Calculated properties

Task: estimate the GGA-PBEsol result for Mg2HgSeTe2 (space group I-4m2) (+2.4% biaxial strain in the (001) plane).
Answer: min. optical phonon freq. at Γ (imag. as negative) 30.53 cm^-1

Q: What does Tersoff (force field) give for ordered Ge₀.₂₅Si₀.₇₅ (space group #31) ((010) plane strained biaxially by +3%, remaining dimensions unchanged)?
A: The min. optical phonon freq. at Γ (imag. as negative) is 133.4 cm^-1.

Task: estimate the GGA-PBE result for AlBN₂ (space group #160).
Answer: min. optical phonon freq. at Γ (imag. as negative) 304.4 cm^-1

Task: estimate the SevenNet-0 (machine-learned potential) result for ThAu₂ (space group #191) (under 3 GPa).
Answer: min. optical phonon freq. at Γ (imag. as negative) 43.52 cm^-1

Q: What does PET-OMat-S (machine-learned potential) give for ordered Sc₀.₅Ga₀.₅N (space group #166)?
A: The min. optical phonon freq. at Γ (imag. as negative) is 119.2 cm^-1.

Q: What does SevenNet-l3i5 (machine-learned potential) give for SrLaAlO₄ (space group #107)?
A: The min. optical phonon freq. at Γ (imag. as negative) is 107.9 cm^-1.

Q: What does CHGNet 0.3.0 (machine-learned potential) give for ordered W₀.₅Mo₀.₅ (space group #65) ((010) in-plane biaxial strain of +3%)?
A: The min. optical phonon freq. at Γ (imag. as negative) is 59.84 cm^-1.

Task: estimate the GGA-PBEsol result for M-YTaO₄ (space group #15).
Answer: min. optical phonon freq. at Γ (imag. as negative) 115.5 cm^-1